{"compound": "OH-covered m-HfO₂(1̄11) (terminal hydroxyls: 2.3 nm⁻², bridging hydroxyls: 2.3 nm⁻²)", "system": "reaction [C6H5N]H* + Hf(NMe2)4 → [C6H5N]Hf(NMe2)3* + HNMe2 (Hf(NMe2)4 = tetrakis(dimethylamido)hafnium) at a full inhibitor layer of aniline (bound by aniline + OH* → C6H6N* + H2O; 4.6 per nm²), less one molecule per cell,, A = 1.31 nm², P = 10 Pa", "method": "transition-state theory on HSE06-D3(BJ)//r²SCAN+rVV10", "remark": "not checked against measurements; from a constrained structure, not a true saddle; with estimated vibrations", "log10 of the first-order rate constant for reaction of the adsorbed species, in s⁻¹, at 250 °C": -32.4}